First-principles data

Q: What does hybrid DFT (HSE06) give for rhombohedral Hg$_{2}$Mg$_{4}$Pd (R$\bar{3}$m) (constrained to the Mg$_{4}$PdZn$_{2}$ lattice)?
A: The electronic density of states near the Fermi level (within about 0.2 eV) is 0.256 states/eV per atom.

Q: What does DFT (r2SCAN) give for trigonal CGe$_{6}$Si (P3m1) ((0001)-plane biaxial strain: -3.6%)?
A: The electronic density of states near the Fermi level (within about 0.2 eV) is 0.086 states/eV per atom, the energy difference ΔE with respect to the unstrained lattice is 34.99 meV/atom and the average in-plane stress (σ$_{xx}$ + σ$_{yy}$)/2 (tensile > 0) is -8.134 GPa.

Q: What does DFT-PBEsol give for tetragonal HfPd$_{8}$ (I4/mmm)?
A: The electronic density of states near the Fermi level (within about 0.2 eV) is 0.941 states/eV per atom.

Task: estimate the DFT (r2SCAN) result for tetragonal CrNi$_{2}$Rh (P4/mmm) (remark: doubtful).
Answer: electronic density of states near the Fermi level (within about 0.2 eV) 1.130 states/eV per atom, avg. Fermi velocity v$_{F}$ 2.658 10⁵ m/s, spin polarization near the Fermi level 75.47 % and largest on-site spin moment 2.848 Bohr magnetons

Task: estimate the DFT (r2SCAN) result for monoclinic PdSeTl (C2/m).
Answer: electronic density of states near the Fermi level (within about 0.2 eV) 0.098 states/eV per atom

Task: estimate the hybrid DFT (HSE06) result for tetragonal PtRh$_{2}$Y$_{3}$ (P4/mmm) (constrained to the Sc$_{3}$Rh$_{2}$Pt lattice) (remark: doubtful).
Answer: electronic density of states near the Fermi level (within about 0.2 eV) 0.334 states/eV per atom

Q: What does DFT (r2SCAN) give for orthorhombic CdCu$_{2}$Y$_{2}$ (Immm) (constrained to the La$_{2}$Cu$_{2}$Cd lattice)?
A: The electronic density of states near the Fermi level (within about 0.2 eV) is 0.664 states/eV per atom.

Task: estimate the r2SCAN+rVV10 result for monoclinic FeInY (C2/m).
Answer: electronic density of states near the Fermi level (within about 0.2 eV) 0.668 states/eV per atom, spin polarization near the Fermi level -20.86 % and largest on-site spin moment 2.442 Bohr magnetons

Task: estimate the DFT-PBEsol result for orthorhombic nickel germanide (Pnma) ((001)-plane biaxial strain: +2%).
Answer: electronic density of states near the Fermi level (within about 0.2 eV) 0.276 states/eV per atom and average in-plane stress (σ$_{xx}$ + σ$_{yy}$)/2 (tensile > 0) 4.368 GPa

Q: What does DFT (r2SCAN) give for L12 LaPd$_{3}$ (Pm$\bar{3}$m)?
A: The electronic density of states near the Fermi level (within about 0.2 eV) is 0.232 states/eV per atom, the avg. Fermi velocity v$_{F}$ is 7.873 10⁵ m/s, the G$_{H}$ is 47.15 GPa, the E$_{Hill}$ is 125.0 GPa, the C11 is 176.1 GPa and the C12 is 91.30 GPa.

Q: What does vdW-DF2 give for rhombohedral CuInSn (R$\bar{3}$m)?
A: The electronic density of states near the Fermi level (within about 0.2 eV) is 0.380 states/eV per atom.

Task: estimate the r2SCAN+D3(BJ) result for trigonal S$_{2}$Se$_{4}$TaW$_{2}$ (P3m1) (1 GPa).
Answer: electronic density of states near the Fermi level (within about 0.2 eV) 0.293 states/eV per atom

Task: estimate the OFR2 result for TlInTe (C2/m).
Answer: electronic density of states near the Fermi level (within about 0.2 eV) 0.116 states/eV per atom

Q: What does DFT-PBEsol give for Ni3Ag3Ga2 (Pmmm)?
A: The electronic density of states near the Fermi level (within about 0.2 eV) is 0.424 states/eV per atom, the G$_{H}$ is 52.33 GPa, the E$_{Hill}$ is 140.9 GPa, the Poisson's ratio ν$_{H}$ in the Hill approximation is 0.347, the polycrystalline longitudinal sound velocity is 4.772 km s⁻¹ and the transverse sound velocity v$_{t}$ of the polycrystalline aggregate is 2.311 km s⁻¹.

Task: estimate the hybrid DFT (HSE06) result for tetragonal Nb$_{4}$Ti (I4/m).
Answer: electronic density of states near the Fermi level (within about 0.2 eV) 1.204 states/eV per atom

Q: What does optB86b-vdW give for TaNb4 (C2/m)?
A: The electronic density of states near the Fermi level (within about 0.2 eV) is 1.499 states/eV per atom.

Task: estimate the DFT-PBEsol result for tetragonal Co$_{5}$Fe$_{3}$Pt$_{2}$ (P4/mmm) (remark: doubtful).
Answer: electronic density of states near the Fermi level (within about 0.2 eV) 0.798 states/eV per atom, spin-orbit-induced magnetic anisotropy energy (positive for an easy axis) -0.545 meV/atom and K$_{MCA}$ (> 0 for an easy axis) -7.448 MJ/m³

Q: What does r2SCAN+rVV10 give for Mo2ReS4Se2 (#8) (under 4 GPa pressure)?
A: The electronic density of states near the Fermi level (within about 0.2 eV) is 0.523 states/eV per atom.

Q: What does DFT-PBEsol give for trigonal BGa$_{3}$N$_{2}$P$_{2}$ (P3m1) (3 GPa)?
A: The electronic density of states near the Fermi level (within about 0.2 eV) is 0.136 states/eV per atom.

Q: What does r2SCAN+rVV10 give for rhombohedral SSe$_{4}$SnZn$_{4}$ (R3m)?
A: The electronic density of states near the Fermi level (within about 0.2 eV) is 0.118 states/eV per atom.

Task: estimate the DFT (r2SCAN) result for monoclinic ordered Y$_{2}$Si$_{2.5}$Ge$_{0.5}$ (C2/m) (ε_[001] = -0.5%, uniaxial).
Answer: electronic density of states near the Fermi level (within about 0.2 eV) 0.250 states/eV per atom, energy difference ΔE with respect to the unstrained lattice 0.113 meV/atom and uniaxial stress (tension positive) -0.596 GPa

Q: What does DFT (r2SCAN) give for tetragonal CrHfN (P4/nmm)?
A: The electronic density of states near the Fermi level (within about 0.2 eV) is 0.491 states/eV per atom, the C11 is 520.7 GPa, the C12 is 183.6 GPa, the C13 is 140.3 GPa and the C33 is 434.4 GPa.

Q: What does SCAN+rVV10 give for trigonal Au$_{2}$In$_{2}$Pd (P$\bar{3}$m1)?
A: The electronic density of states near the Fermi level (within about 0.2 eV) is 0.358 states/eV per atom.

Q: What does BEEF-vdW give for cubic IrSi$_{2}$ (Fm$\bar{3}$m)?
A: The electronic density of states near the Fermi level (within about 0.2 eV) is 0.324 states/eV per atom, the avg. Fermi velocity v$_{F}$ is 8.306 10⁵ m/s, the G$_{H}$ is 18.70 GPa, the E$_{Hill}$ is 54.20 GPa, the C11 is 190.1 GPa and the C12 is 170.1 GPa.